Simulation summary

With mTASK, we obtain for CdMg4O5 (space group I-4m2) (remark: doubtful) a direction-averaged hole mass mh (harmonic mean) of 1.958 m₀.

Calculations on GaAl3Te2SeS (space group #8) with r2SCAN+D3(BJ) yield a direction-averaged hole mass mh (harmonic mean) of 0.580 m₀ and a Γ-point frequency of the computational cell's topmost phonon branch of 454.5 cm⁻¹.

Calculations on Li2Na2K4Te3Se (space group #42) with DFT-PBEsol (remark: doubtful) yield a direction-averaged hole mass mh (harmonic mean) of 0.688 m₀.

With DFT-PBEsol, we obtain for Zn2BeS3 (space group #44) a direction-averaged hole mass mh (harmonic mean) of 0.454 m₀, a Hill shear modulus of 42.45 GPa, an E_VRH of 109.2 GPa, a Poisson's ratio (Hill) of 0.286 and a longitudinal acoustic velocity (polycrystalline average) of 6.131 km/s.

Calculations on Sc3BrCl2I6 (space group Cm) with rVV10 (remark: doubtful) yield a direction-averaged hole mass mh (harmonic mean) of 1.893 m₀.

Calculations on YCd2BiO6 (space group R3) with DFT-PBEsol yield a direction-averaged hole mass mh (harmonic mean) of 3.219 m₀, a Hill shear modulus of 55.01 GPa, an E_VRH of 146.0 GPa, an elastic modulus C11 of 237.4 GPa and an elastic modulus C12 of 126.5 GPa.

With DFT (LDA), we obtain for NaBrCl2 (space group R-3m) a direction-averaged hole mass mh (harmonic mean) of 1.380 m₀.

Calculations on Cd2ZnBeSeTe3 (space group #38) with PBEsol+U yield a direction-averaged hole mass mh (harmonic mean) of 0.207 m₀, a Hill shear modulus of 21.01 GPa, an E_VRH of 55.36 GPa, a Γ-point frequency of the computational cell's topmost phonon branch of 453.9 cm⁻¹, a Poisson's ratio (Hill) of 0.317 and a longitudinal acoustic velocity (polycrystalline average) of 3.707 km/s.

Calculations on Ga2CaO4 (space group #4) with DFT-r2SCAN yield a direction-averaged hole mass mh (harmonic mean) of 1.762 m₀.

With mBEEF, we obtain for Sr2OPo (space group P4/nmm) a direction-averaged hole mass mh (harmonic mean) of 0.720 m₀.

With r2SCAN+rVV10, we obtain for PbCdTe2 (space group P3m1) a direction-averaged hole mass mh (harmonic mean) of 0.612 m₀.

With rev-vdW-DF2, we obtain for GaCu2ScO4 (space group #164) (remark: doubtful) a direction-averaged hole mass mh (harmonic mean) of 1.106 m₀.

With rVV10, we obtain for Ga2Sb2Te5Se (space group Cm) a direction-averaged hole mass mh (harmonic mean) of 0.417 m₀.

With TM, we obtain for RhCsTe2 (space group #166) a direction-averaged hole mass mh (harmonic mean) of 0.417 m₀.

Calculations on GaKGeSe2S2 (space group #5) with r2SCAN+D3(BJ) yield a direction-averaged hole mass mh (harmonic mean) of 1.571 m₀ and a Γ-point frequency of the computational cell's topmost phonon branch of 388.3 cm⁻¹.

Calculations on ZnCdK2P2 (space group #187) with TASK yield a direction-averaged hole mass mh (harmonic mean) of 0.219 m₀.

With TM, we obtain for SnHgCl6 (space group #148) a direction-averaged hole mass mh (harmonic mean) of 1.591 m₀.

With DFT-PBEsol, we obtain for MnRb2GeS4 (space group #121) (remark: doubtful) a direction-averaged hole mass mh (harmonic mean) of 1.593 m₀.

With DFT-PBEsol, we obtain for LiBC4As4 (space group P-43m) a direction-averaged hole mass mh (harmonic mean) of 2.238 m₀.

Calculations on ZrGeO4 (space group #20) with MGGAC (remark: doubtful) yield a direction-averaged hole mass mh (harmonic mean) of 2.993 m₀.

With DFT-r2SCAN, we obtain for NbTa2Na3O9 (space group #65) (remark: doubtful) a direction-averaged hole mass mh (harmonic mean) of 1.600 m₀.

Calculations on CdBa2Se2F2 (space group #115) with DFT-PBEsol yield a direction-averaged hole mass mh (harmonic mean) of 0.764 m₀, a Hill shear modulus of 24.81 GPa, an E_VRH of 63.81 GPa, an elastic modulus C11 of 93.50 GPa and an elastic modulus C12 of 25.23 GPa.

With DFT-r2SCAN, we obtain for In5P4As (space group I-4m2) a direction-averaged hole mass mh (harmonic mean) of 0.139 m₀.

Calculations on Ba4SSe3 (space group P4/mmm) with DFT (LDA) yield a direction-averaged hole mass mh (harmonic mean) of 0.438 m₀, a Hill shear modulus of 25.36 GPa, an E_VRH of 64.12 GPa, an elastic modulus C11 of 77.35 GPa and an elastic modulus C12 of 44.24 GPa.